First-principles data

a vacancy on the Si site near the interface of the HfO<sub>2</sub>/SiO<sub>2</sub> layers on Si(110) (4.4 Å into the Si from interface 4, the lower (110) face of Si against SiO2, at a site bonded to 4 Si) was studied in HSE06 (remark: one site in one model; this method missed its lab check), where its Fermi contact coupling of 29Si at the atom carrying the most spin, charge state -1 equals -358.7 MHz.

A C atom (bonded to 3 H and Al; C-Al 1.97 Å) of intact adsorbed AlMe2Cl on amorphous HfO<sub>2</sub> surface with F at an areal density of 6.7 atoms/nm² (surface concentration Γ = 0.84 nm⁻²) was studied in PBEsol ΔSCF on r²SCAN+rVV10 geometries (remark: not checked against measurements; one small patch, and a learned potential made the glass; the surface is metastable, as it has a lower form), where its C 1s CLS (reference: C bonded to 3 H and Al in AlMe2Cl gas) equals -1.22 eV.

The (v<sub>Ge</sub>–H<sub>i</sub>) defect complex in diamond-cubic Ge (at the measured lattice, charge 0, spin 1/2, about Cs symmetry, nucleus: Ge with 4 Ge at 2.45 to 2.48 Å, 2.48 Å from the atom with the most spin, mean of 2 alike) was studied in HSE06 (remark: probably depends on the cell's size; sensitive to the k-mesh), where its spin density integrated over the atom's Voronoi cell equals 0.045 electrons, its N<sub>s</sub>↑ − N<sub>s</sub>↓ in the atom's PAW sphere equals 0.002 electrons, its PAW-sphere p spin population of the atom equals 0.019 electrons and its N<sub>d</sub>↑ − N<sub>d</sub>↓ in the atom's PAW sphere equals 0.003 electrons.

InGaZnO4 (R3m) with B on 11.1% of the Ga sites (1.4×10²¹ cm⁻³) (crystal with Ga and Zn in separate layers, periodic array of neutral dopants, at the undoped r2SCAN lattice, site symmetry m, no spin-orbit coupling) was studied in r2SCAN (remark: not checked against measurements; another form is close in energy, and other methods may prefer it), where its CBM shift upon doping, with host-core alignment equals -0.028 eV, its spectral weight P<sub>Km</sub>(k) of the conduction band edge state equals 92 % and its percentage contribution of boron to the conduction band minimum (CBM) equals 0.9 %.